According to DFT-LDA, a sheet of α-GeSe (Pnma) (1 layer) has a harmonic mean of the directional hole effective masses of 0.259 m0.
According to DFT (PBEsol), a sheet of Cr2SOBr2 (remark: doubtful) has a conduction band minimum below the vacuum level of 5.3 eV.